First-principles data

Formula  Space group  System  Method  Remark  Result
(010) YF3 surface  -  ligand transfer F* + Sn(acac)2 → acac* + SnF(acac), which hands acac to a top Y atom (originally bonded to 8 F), 1.66 nm² cell  RPBE//r2SCAN+rVV10  r2SCAN+rVV10 missed its lab check on barriers; a lower path may exist; a more strongly bound state lies off this path  overall activation barrier including product desorption (maximum energy increase from any state to a subsequent one) 1.11 eV
H interstitial in amorphous In-Ga-Zn-O (In:Ga:Zn = 4:1:1)  -  mean over samples  HSE06 (relaxed in HSE06) + transition-state theory with r2SCAN prefactors  a learned potential made the glass; the activation energy is too high, to judge by measurements  common logarithm of the defect's effective diffusion coefficient in cm² s⁻¹, 100 °C, E_F = E_C, trapping at charge -1 included -18.7; common logarithm of the defect's effective diffusion coefficient in cm² s⁻¹, 200 °C, E_F = E_C, trapping at charge -1 included -15.0; common logarithm of the defect's effective diffusion coefficient in cm² s⁻¹, 300 °C, E_F = E_C, trapping at charge -1 included -12.6; common logarithm of the defect's effective diffusion coefficient in cm² s⁻¹, 400 °C, E_F = E_C, trapping at charge -1 included -10.9
adsorbed cobalt cluster of 2 atoms on clean IrO2(110)  -  lowest form found, unreacted with the surface  r2SCAN+rVV10  this method missed its lab check; may include a change of the surface itself; the thin slab distorts  average adatom–adatom binding energy per atom of the cluster, isolated-adatom reference (positive = attractive) 0.31 eV; single-atom removal energy, referenced to an isolated adatom on the surface 0.62 eV
HfO2/SiO2 on Si(001)  -  Hf atom (bonded to 6 O at 1.97 to 2.20 Å; 4.9 Å into the amorphous HfO2 from the SiO2/HfO2 interface nearest the channel's upper face) in a stack  r2SCAN ΔSCF on HSE06 geometries  atoms' shifts narrowly missed their lab check; one small model of the interface; a final state kept from drawing electrons into an empty level; the frozen core made Hf's shifts 21% too large in test molecules  Hf 4f binding energy shift relative to the average inside the amorphous HfO2 0.05 eV
amorphous mixed oxide of indium, gallium and zinc in the atomic proportions 1:3:2  -  O atom (bonded to 2 In and 1 Ga; 2.74 Å from the defect) at an O vacancy holding one H (charge +1; as H on metal; the missing O was bonded to 2 In and 1 Ga; nearest metals In at 1.9 Å, In at 2.1 Å, Ga at 2.8 Å, Zn at 3.3 Å and Ga at 3.4 Å)  DFT (r2SCAN)  such values missed their lab check; a learned potential made the glass  C_Q(¹⁷O) 2.98 MHz; asymmetry η_Q of the quadrupole coupling tensor 0.80
Mo  Im-3m  randomly placed Ga atoms on Mo sites, 12.0 per 100 lattice sites  r2SCAN on PBEsol geometries  -  approximate percentage of the projected density of states at E_F on Mo atoms 96 %; approximate percentage of the projected density of states at E_F on Ga atoms 4 %
bare monoclinic ZrO2(001)  -  ordered monolayer of the phosphonic acid C18H39O3P (R-PO(OH)2 → RPO3H* + H*, R = octadecyl, H* on a surface anion), 3.73 molecules per nm², 1 per cell  r2SCAN+rVV10 on rev-vdW-DF2 geometries  not checked against measurements; the surface may rebuild to a lower form; includes a rearrangement of the surface  grafting energy per molecule from the vapour onto the ungrafted surface (favourable when negative) -5.04 eV
ordinary In–O bond near the interface between the Al2O3 film and the cation-terminated In0.5Ga0.5As(001) surface  -  0.5 Å into the amorphous Al2O3 from interface 1, the upper cation-terminated (001) face of In0.5Ga0.5As against Al2O3, total charge 0, reaction: among the atoms of In-O + HF, a step that breaks In-O and F-H and forms O-H  r2SCAN+rVV10  one path at one site in one model; not checked against measurements  reaction energy, ΔE -1.07 eV